Computed values

amorphous Ga-Zn oxide (Ga:Zn = 2:1), O atom (bonded to 2 Ga and 1 Zn; 2.49 Å from the defect) at interstitial H (charge -1; as a hydroxyl; nearest metals Ga at 2.4 Å, Zn at 2.6 Å, Zn at 2.7 Å, Zn at 3.1 Å and Ga at 3.2 Å)
functional: LAK on r2SCAN geometries
remark: such values missed their lab check; a learned potential made the glass; metals trap two of the electrons; the sign means little, as η is near 1
¹⁷O C_Q: 4.74 MHz

amorphous In-Ga-Zn oxide (In:Ga:Zn = 3:1:1), O atom (bonded to 2 In, 1 Ga and 1 Zn; 3.94 Å from the defect) at an O vacancy with one H 2.2 Å away (charge -1; as H on metal; the missing O was bonded to 4 In; the metals nearest to the vacant site are In at 1.8 Å, In at 2.0 Å, In at 2.4 Å, In at 2.6 Å and In at 3.7 Å)
functional: HSE06 on r2SCAN geometries
remark: such values missed their lab check; a learned potential made the glass; it may ionize in a larger cell; metals trap two of the electrons, and in HSE06 such forms are almost never as stable as charge +1
¹⁷O C_Q: -2.74 MHz